Simulation summary

At the ωB97M-V/C-PCM//B3LYP-D4 level, the Si-O bond of Si(OH)3-OB(OH)2 (model cluster of borosilicate glass) cleaved in water by HF with added HCl (microsolvated by 3 additional H2O, c(preassociated etchant) = 1 mol/L, associative path) (remark: this method missed its lab check) shows a Gibbs energy barrier at 25 °C (largest rise from the reactants or any minimum reached first) of 58.3 kJ/mol and a log10 of the Eyring rate per bond in s⁻¹ (25 °C, 1 mol/L of preassociated etchant) of 2.6.